Calculated properties

formula & space group & case & functional & remark & result \\
\hline
TiN(100) (clean surface) & - & C atom (in C2H5; bonded to 3 H and C) of the adsorbed product of the step GaEt3 → GaEt2* + Et*, coverage 0.86 per nm² & r²SCAN ΔSCF on r²SCAN+rVV10 geometries & not checked against measurements; the product may have lower forms & ΔBE (C 1s, adsorbate-free surface WF added) vs. C bonded to 3 H and C in TEGa gas -2.46 eV; initial-state part of the C 1s shift (relative to C bonded to 3 H and C in gaseous GaEt3, after adding the adsorbate-free surface's work function) -0.35 eV; final-state (screening) part of the C 1s shift (relative to C bonded to 3 H and C in gaseous GaEt3, after adding the adsorbate-free surface's work function) -2.11 eV \\
dangling bond of Ge3≡Ge• type near the Ge(001)/Al2O3 interface & - & 0.7 Å into the Ge from interface 1, the upper (001) face of Ge against Al2O3, total charge 0, reaction: Ge-H → bare Ge + H on a nearby anion & HISS + transition-state theory with a kT/h prefactor & one path at one site in one model; not checked against measurements & log10 of the backward rate constant in s⁻¹, including ZPE correction, at 125 °C -2.5; log10 of the backward rate constant in s⁻¹, including ZPE correction, at 400 °C 4.0 \\
baddeleyite-type hafnium oxide & - & complex of tungsten on the hafnium site and a hafnium-site vacancy (W_{Hf}–V_{Hf}), net spin 0 μB at charge -2 and 1 μB at charge -3 & HSE06 & such values missed their lab check & emission linewidth at 0 K for electron capture by the -2 charge state 0.51 eV \\
α-alumina & - & complex of zirconium on the aluminum site and a hydrogen interstitial (Zr_{Al}–H_{i}), charge -2, spin 1, about C3 symmetry, nucleus: Zr with 1 H at 1.78 Å and 6 O at 2.15 to 2.26 Å, part of the defect and with the most spin & r²SCAN on HSE06 geometries & hardly checked against measurements for such a metal; much of the isotropic part may be the PAW potential's error; the isotropic part is numerically unsure by about 3 MHz; the orbital term is left out, and may be large; the isotropic part lacks core polarization; in a test radical the isotropic part was over 25% off the all-electron value & ⁹¹Zr isotropic hyperfine coupling constant 122 MHz \\
O3 adsorbed on Rh(111) precovered with 9.9 CO per nm² & - & 1.01 nm² cell & rev-vdW-DF2 & this method missed its lab check on clean surfaces; it may split as it lands & adsorption energy (negative values indicate binding) -2.09 eV \\
interstitial H in amorphous In-Si oxide (In:Si = 14:1) & - & 152-atom sample no. 1 & HISS + transition-state theory with r²SCAN prefactors & a learned potential made the glass; the activation energy is too high, to judge by measurements on In-Ga-Zn oxides & log10(D [cm²/s]) (q = +1, T = 100 °C) -19.6; log10(D [cm²/s]) (q = +1, T = 200 °C) -15.7; log10(D [cm²/s]) (q = +1, T = 300 °C) -13.2; log10(D [cm²/s]) (q = +1, T = 400 °C) -11.4 \\
indium zinc oxide (amorphous, 1 In per 1 Zn) & - & In atom (bonded to 5 O; 3.89 Å from the defect) at interstitial H (charge -1; as H on metal; nearest metals In at 1.8 Å, In at 2.7 Å, Zn at 2.9 Å, In at 2.9 Å and Zn at 3.5 Å) & LAK on r²SCAN geometries & such values missed their lab check, which had only other elements; a learned potential made the glass; the structure isn't a minimum in HSE06; usually not the lowest form at this charge & nuclear quadrupole interaction constant C_Q(¹¹⁵In) -188 MHz \\
amorphous In-Zn oxide (In:Zn = 1:3) & - & O atom (bonded to 5 Zn; 2.94 Å from the defect) at interstitial H (charge -1; as H on metal; nearest metals Zn at 1.6 Å, In at 1.9 Å, Zn at 2.7 Å, Zn at 3.0 Å and Zn at 3.1 Å) & r²SCAN & such values missed their lab check; a learned potential made the glass; usually not the lowest form at this charge & electric quadrupole coupling constant C_Q of the O-17 nucleus 2.41 MHz; electric field gradient asymmetry parameter 0.27 \\
baddeleyite (zirconia) & - & scandium on the zirconium site (Sc_{Zr}), charge +1, spin 1, about C1 symmetry, nucleus: O with 2 Zr at 2.04 to 2.08 Å and 1 Sc at 2.17 Å, 2.57 Å from the atom with the most spin & DD-PBE0 on HSE06 geometries & a lower, rearranged state exists & isotropic part of the ¹⁷O hyperfine tensor -6.94 MHz; uniaxial hyperfine constant b of the oxygen-17 nucleus (A∥ = a + 2b) -7.58 MHz; nuclear quadrupole coupling constant of ¹⁷O -1.63 MHz; spin-up minus spin-down electron count in the atom's Voronoi cell 0.091 electrons \\
MoBr4 adsorbate on Si-terminated Mo3Si(110) bearing 7.4 Br atoms nm⁻² & - & 1.35 nm² cell & r²SCAN+rVV10//rev-vdW-DF2 & the same calculation in rev-vdW-DF2 missed its lab check on clean surfaces; it may split as it lands; it binds differently on the clean surface & ΔΔE_ads vs. clean surface (positive = weaker binding) 2.82 eV \\
β-silicon nitride & - & complex of hafnium on the silicon site and magnesium on the silicon site (Hf_{Si}–Mg_{Si}), charge -1, spin 1/2, about Cs symmetry, nucleus: Mg with 4 N at 1.90 to 2.01 Å, part of the defect, 2.01 Å from the atom with the most spin & PBEsol on HSE06 geometries & - & spin-up minus spin-down electron count in the atom's Voronoi cell -0.001 electrons \\
wurtzite zinc oxide & - & complex of nitrogen on the oxygen site and a zinc-site vacancy (N_{O}–V_{Zn}), net spin 0 μB at charge +3 and 1 μB at charge +2, in a metastable form at charge +2 & r²SCAN & it has rearranged away from the named sites; the same atoms are lower as another defect; one charge is never the lowest (negative U); from an extrapolated curve; such barriers missed their lab check, and real ones can be far lower & classical barrier to electron trapping by the defect in charge state +3, from configuration-coordinate curves 0.02 eV; activation barrier for capture of an electron at charge +3, Marcus model 0.01 eV; Marcus-theory energy barrier to hole capture, initial charge +2 0.12 eV \\
SiH2(NHtBu)2 adsorbed on bare bixbyite Y2O3(111) & - & coverage 0.52 per nm², intact & ωB97M-V//r²SCAN+rVV10 & not checked against measurements & E_ads (negative for stable adsorption) -2.44 eV \\
GaN(10-10), with one F on each top Ga and one H on each top N & - & etch step *GaF + *NH + HF(g) + HF(g) → *GaF-F + *NH-H + HF(g) (HF splitting its H-F bond over GaF and NH, with a second HF as the proton's relay), 0.99 nm² cell & HSE06-D3(BJ)//r²SCAN+rVV10 & not checked against measurements & total adsorption energy of the two co-adsorbed reactants (negative for exothermic adsorption) -1.05 eV; energy of reaction for infinitely separated reactants and products 1.58 eV; reaction energy E_rxn (separated reactants to separated products, best of the sites sampled) 0.92 eV; energy of the adsorbed products relative to the separated reactants 1.15 eV \\
a single Cu adatom at an A step (with a square microfacet) of Zn(0001) & - & - & r²SCAN+rVV10 & the adatom is metastable, as it's lower once it enters or rearranges the surface & step-foot site energy referenced to the terrace -1.155 eV \\
In2O3 (Ia-3) with P on 3.12% of the In sites (9.5×10²⁰ cm⁻³) & - & periodic array of neutral dopants, site beside 6 O, at the undoped r2SCAN lattice, site symmetry 2, no spin-orbit coupling & HSE06 on r²SCAN geometries & not checked against measurements & calculated mean height above the valence band edge of the impurity band in the forbidden gap 0.14 eV; calculated minimum energy E_min of the impurity-derived gap states (vs. VBM) 0.07 eV; calculated high-energy edge of the impurity band in the forbidden gap, measured from the top of the valence band 0.24 eV; in-gap impurity band filling 100 %; P character of the in-gap impurity band 0.0 %; contribution from the neighbours of P to the impurity band in the band gap 36 % \\
Co at the Mo(110)/Ru(0001) coincidence interface & - & one solute atom per 1.05 nm², matched at 15:16 surface cells, rotated by 24.7°, Ru strained by 3% and 0.9% & RPBE & the same calculation in r2SCAN missed its lab check; an idealized interface, with no sites tried inside the Ru & change in ideal work of separation per segregant atom, Rice-Wang thermodynamic model, segregant on the Mo fracture surface (negative if embrittling) -0.04 eV \\
gas-phase dissociative electron attachment e⁻ + BMe2(NiPr2) → BMe(NiPr2)⁻ + CH3 & - & - & ωB97M-V//ωB97X-D3(BJ) & not checked against measurements & 0 K thermochemical limit for the reaction 4.39 eV \\
thorium grain boundary diffusion in fcc iridium at the Σ9 (114)[1-10] symmetric tilt GB & - & - & RPBE & the same calculation in r2SCAN missed its lab check & activation energy for migration of the Th–vacancy pair on Ir sites along [1-10] 1.81 eV; activation energy for migration of the Th–vacancy pair on Ir sites along [22-1] 4.45 eV \\
Ru substituting for Al at the coincidence interface of Al3Sc(111) with N-terminated WC-type TaN(0001) & - & one solute atom per 0.87 nm², matched at 1:4 surface cells, rotated by 0°, TaN strained by -1.6% and -1.6% & r²SCAN & not checked against measurements; an idealized interface, with no sites tried inside the TaN; the conductor would break within itself first; the fracture surfaces are metastable & substitutional-solute segregation energy to the Al3Sc fracture surface from bulk Al3Sc (negative for favorable segregation) 0.42 eV \\
initially bare Ru(0001), after adsorbing 5.3 I per nm² & - & reaction HI(g) → I(surface) + 1/2 H2(g), 0.76 nm² cell & RPBE//r²SCAN+rVV10 & r2SCAN+rVV10 missed its lab check & mean differential reaction energy over the range from zero to this coverage -1.80 eV \\
amorphous In-Ga-Zn-O (In:Ga:Zn = 1:1:2) & - & O atom (bonded to 2 Ga and 1 Zn; 3.18 Å from the defect) at an O vacancy holding one H (charge +1; as H on metal; the missing O was bonded to 2 Ga and 1 Zn; nearest metals Ga at 1.7 Å, Zn at 2.1 Å, Ga at 2.4 Å, Zn at 3.5 Å and Zn at 3.6 Å) & r²SCAN & such values missed their lab check; a learned potential made the glass & electric quadrupole coupling constant C_Q of the O-17 nucleus 5.44 MHz; electric field gradient asymmetry parameter 0.54 \\
diamond cubic Si & Fd-3m & Au on Si's site next to interstitial Cr, charge +1, spin 1, about C3v symmetry & PBEsol on HSE06 geometries & may be spin-contaminated & net spin magnetization summed over all Au sites -0.15 electrons; net spin magnetization summed over all Cr sites 2.53 electrons; net spin magnetization summed over all Si sites -0.38 electrons \\
diamond-cubic germanium & - & complex of substitutional carbon and substitutional carbon (C_{Ge}–C_{Ge}), net spin 0 μB at charge 0 and 1 μB at charge -1 & HSE06 & a lower electronic state was found; the pair isn't bound at some charges; one vibration describes it poorly; from an extrapolated curve; such values missed their lab check & mean number of phonons emitted (Huang–Rhys factor) on relaxing in charge state -1 from the charge 0 geometry 66 \\
amorphous In-Ga-Zn-O (In:Ga:Zn = 2:3:1) & - & Ga atom (bonded to 4 O; 3.54 Å from the defect) at an O vacancy holding one H (charge -1; as H on metal; the missing O was bonded to 1 In, 2 Ga and 1 Zn; nearest metals In at 1.6 Å, Ga at 2.0 Å, Ga at 2.1 Å, Zn at 2.7 Å and Ga at 3.5 Å) & r²SCAN & not checked against measurements; a learned potential made the glass; it may ionize in a larger cell; metals trap two of the electrons, and in HSE06 such forms are almost never as stable as charge +1; without the cell's charged background, about 0.2 eV higher per unit of positive charge; with the core hole its sign may differ & Ga 1s binding energy shift in the initial-state approximation, relative to the Ga mean in the pristine film -0.50 eV; ΔEB(Ga 1s, initial state) with respect to the same site in the defect-free cell 0.08 eV \\
bilayer of a-Al2O3 on top of a-InGaZnO4 & - & O atom (bonded to 1 S at 1.62 Å and 2 Al at 1.81 to 1.95 Å; bonded to the added S; 3.8 Å into the amorphous Al2O3 from the interface) at an O vacancy with added S (charge +4; 5.3 Å into the amorphous Al2O3 from the interface) in a stack & r²SCAN ΔSCF on HSE06 geometries & atoms' shifts narrowly missed their lab check; one small model of the interface; includes a wider rearrangement of the stack; atoms move off their sites; a final state kept from drawing electrons into an empty level & O 1s BE shift vs. the same atom without the defect 3.62 eV \\
Al7BN8 & Cm, #8 & nickel on the aluminum site (Ni_{Al}), an ordered alloy, on the 4b site with 4 N neighbours at a mean 1.90 Å & DD-RSH-CAM & less sure for a partly filled d or f shell; a charge may not be stable; this method missed its lab check & (3+/2+) level relative to the valence band maximum 0.13 eV; (3+/2+) level's depth below the conduction band minimum 5.76 eV \\
the aqueous cleavage of the Ge-H bond of GeH3-H by HF with H3O⁺ & - & 3 further explicit waters, etchant at 1 mol/L, its parts already together, direct path with no adduct & ωB97M-V/SMD//B3LYP-D4 & this method missed its lab check & Gibbs energy change ΔG for forming the prereaction complex from the separated reactants at 25 °C 27.0 kJ/mol; ΔG‡ vs. separated reactants (Ge–F formation, Ge–H cleavage, 3 H transfers, 25 °C) 133.8 kJ/mol; Gibbs free energy of the product complex relative to the separated reactants at 25 °C 8.2 kJ/mol \\
zinc-blende aluminum arsenide & - & complex of beryllium on the aluminum site and a hydrogen interstitial (Be_{Al}–H_{i}), charge 0, atom: As with 1 H at 1.53 Å and 3 Al at 2.47 Å, 1.5 Å from the defect & r²SCAN ΔSCF & such values missed their lab check; one k-point can split like atoms by about 0.3 eV & binding-energy shift of the As 3d photoemission peak from its position in the defect-free material 0.72 eV; initial-state term of ΔEB(As 3d) (defective minus perfect crystal) 0.64 eV; core-hole screening component of the arsenic 3d XPS chemical shift vs. the defect-free crystal 0.08 eV \\
hexagonal La2O3 & P-3m1 & Y on La's site next to Y on La's site, charge -1, spin 1/2, about C1 symmetry, nucleus: La with 7 O at 2.31 to 2.77 Å, 6.65 Å from the atom with the most spin & HSE06 & the defect's images may have set the spin's place; the isotropic part lacks core polarization & ¹³⁹La Fermi contact hyperfine coupling 15.1 MHz; anisotropic HF constant b of ¹³⁹La (defined by A∥ = a + 2b) -0.28 MHz \\
atomic Cl adsorbed on Co/Si-terminated CoSi(100) precovered with 0.6 iPr-dad per nm² & - & 1.56 nm² cell, iPr-dad: 1,4-diisopropyl-1,4-diazabutadiene & RPBE//rev-vdW-DF2 & the same calculation in rev-vdW-DF2 missed its lab check on clean surfaces; the clean surface's cell may differ in width & ΔΔE_ads vs. clean surface (positive = weaker binding) -0.02 eV \\
Al at the coincidence interface of Ru(0001) with O-terminated α-quartz SiO2(0001) & - & one solute atom per 0.82 nm², matched at 13:4 surface cells, rotated by 13.9°, SiO2 strained by -0.9% and -0.9% & PBEsol & the same calculation in r2SCAN missed its lab check; an idealized interface, with no sites tried inside the SiO2; may depend strongly on the coverage; the fracture surfaces are metastable; the bare oxygen-rich face may have a lower form & change in ideal work of separation per segregant atom, Rice-Wang thermodynamic model, segregant on the Ru fracture surface (negative if embrittling) 1.47 eV \\